Calculated properties

Within DFT-r2SCAN, CdSeTeZn in I2₁2₁2₁ (under 6 GPa) is found to have a cell volume per atom of 26 Å3/atom. RbLiSnCl6 in P312 (at 4 GPa) was studied in r²SCAN+D3(BJ), where its cell volume per atom equals 25 Å3/atom. Within PET-MAD-S 1.6+D3(BJ) (machine-learned potential), zincblende gallium antimonide in F4̄3m (ε_biax = +2.4% in the (111) plane) is found to have a cell volume per atom of 29 Å3/atom. Ta₂Ti₂W in I4mm was studied in r²SCAN+SOC, where its cell volume per atom equals 17 Å3/atom. Br₄ClGa₂I in Cm was studied in HSE06+D3, where its cell volume per atom equals 29 Å3/atom. Within DFT-r2SCAN, HgMg₂Se₅Zn₂ in R3m (+1% uniaxial deformation along [112̄0]) is found to have a cell volume per atom of 26 Å3/atom. Within r²SCAN+rVV10, PbS₂Sn in Pm is found to have a cell volume per atom of 25 Å3/atom. Within SevenNet-0 (machine-learned potential), CoIrMnSi in F4̄3m (under 12 GPa) is found to have a cell volume per atom of 12 Å3/atom. P₄SnTl₂Zn in I4̄2m was studied in DFT-HSE06, where its cell volume per atom equals 25 Å3/atom. Within DFT-PBEsol, CsNbRb₂Se₄ in I4̄2m is found to have a cell volume per atom of 45 Å3/atom. KTaF₆ (potassium hexafluorotantalate) in R3̄ was studied in r²SCAN+rVV10, where its cell volume per atom equals 23 Å3/atom. Cu₈Ru in I4/mmm was studied in DFT-r2SCAN, where its cell volume per atom equals 12 Å3/atom.